Q: What does DFT-PBE give for antiperovskite Sc3BIn (Pm-3m)?
A: The Hill-averaged Poisson ratio is 0.214, the polycrystalline P-wave velocity is 6.004 km/s, the S-wave velocity of the polycrystalline material is 3.620 km/s and the Debye temperature derived from elastic moduli is 434.6 K.

Q: What does DFT-PBEsol give for Mg3Hg (Pm-3m) (on the lattice of Mg3In)?
A: The Hill-averaged Poisson ratio is 0.308, the polycrystalline P-wave velocity is 3.240 km/s, the S-wave velocity of the polycrystalline material is 1.706 km/s and the Debye temperature derived from elastic moduli is 202.5 K.

Q: What does DFT-PBE give for AlLi2Tl (Fm-3m)?
A: The Hill-averaged Poisson ratio is 0.280.

Task: estimate the DFT-r2SCAN result for MgO (Fm-3m).
Answer: Hill-averaged Poisson ratio 0.182, polycrystalline P-wave velocity 9.900 km/s, S-wave velocity of the polycrystalline material 6.175 km/s and Debye temperature derived from elastic moduli 965.8 K
When it is measured, the Poisson's ratio is 0.183 (rock salt, 300 K, Hill average from single-crystal constants, ultrasonic pulse), the longitudinal speed of sound is 9.68 km/s (periclase, 298 K, isotropic average from elastic moduli), the transverse speed of sound is 6.04 km/s (rock salt, polycrystal) and the Debye temperature is 941 K (periclase, single crystal, 298 K, from elastic constants).

Task: estimate the DFT-PBE result for Al2O4Zn spinel.
Answer: Hill-averaged Poisson ratio 0.276, polycrystalline P-wave velocity 8.492 km/s, S-wave velocity of the polycrystalline material 4.725 km/s and Debye temperature derived from elastic moduli 732.9 K

Q: What does DFT-r2SCAN give for I2Sr (Fm-3m)?
A: The Hill-averaged Poisson ratio is 0.365, the polycrystalline P-wave velocity is 2.747 km/s, the S-wave velocity of the polycrystalline material is 1.265 km/s and the Debye temperature derived from elastic moduli is 120.8 K.

Task: estimate the PBE+SOC result for NaCl-type MgSe.
Answer: Hill-averaged Poisson ratio 0.222, polycrystalline P-wave velocity 5.326 km/s, S-wave velocity of the polycrystalline material 3.183 km/s and Debye temperature derived from elastic moduli 381.0 K

Task: estimate the DFT-PBEsol result for half-Heusler ScPdSb (F-43m).
Answer: Hill-averaged Poisson ratio 0.301, polycrystalline P-wave velocity 4.971 km/s, S-wave velocity of the polycrystalline material 2.651 km/s and Debye temperature derived from elastic moduli 320.9 K

Task: estimate the DFT-PBE result for body-centered cubic Ta.
Answer: Hill-averaged Poisson ratio 0.353, polycrystalline P-wave velocity 4.221 km/s, S-wave velocity of the polycrystalline material 2.010 km/s and Debye temperature derived from elastic moduli 255.4 K
When it is measured, the Poisson's ratio is 0.342 (fiber), the longitudinal speed of sound is 4100 m/s (bcc), the transverse speed of sound is 2090 m/s (isotropic, derived from tabulated elastic moduli) and the Debye temperature is 245 K (representative value).

Q: What does DFT-PBEsol give for GeSn5N8 (F-43m)?
A: The Hill-averaged Poisson ratio is 0.254, the estimated Vickers hardness (empirical correlation) is 16.22 GPa, the polycrystalline P-wave velocity is 6.681 km/s, the S-wave velocity of the polycrystalline material is 3.838 km/s and the Debye temperature derived from elastic moduli is 544.6 K.

Task: estimate the PW91 result for Li3P (Fm-3m).
Answer: Hill-averaged Poisson ratio 0.176, polycrystalline P-wave velocity 7.638 km/s, S-wave velocity of the polycrystalline material 4.788 km/s and Debye temperature derived from elastic moduli 659.7 K

Q: What does DFT-PBE give for hexagonal close-packed Ni?
A: The Hill-averaged Poisson ratio is 0.328, the polycrystalline P-wave velocity is 5.754 km/s, the S-wave velocity of the polycrystalline material is 2.909 km/s and the Debye temperature derived from elastic moduli is 437.8 K.
As measured, Ni (Fm-3m) has a transverse speed of sound of 2960 m/s (from measured elastic properties) and a Debye temperature of 441 K (calorimetric, from heat capacity at moderate temperatures). As measured, Ni (fcc, Fm-3m) has a Poisson's ratio of 0.31. As measured, Ni (phase not stated) has a longitudinal speed of sound of 6.04 km/s (bulk (plate) velocity).